First-principles data

1. Li3NbS4 (P-43m), As substituting for S, 6.25% As: r2SCAN length of lattice vector a 6.065 Å, average distance from the dopant site to its 4 nearest neighbors 2.699 Å
2. BiSbS2Te (Cm): PBE+D3(BJ) length of lattice vector a 7.065 Å, lattice constant b 4.079 Å, unit cell dimension c 9.697 Å, density 6.399 g cm⁻³, mean nearest-neighbour (NN) spacing 2.799 Å, mean interatomic distance between sulfur and its 3 nearest neighbouring atoms 2.720 Å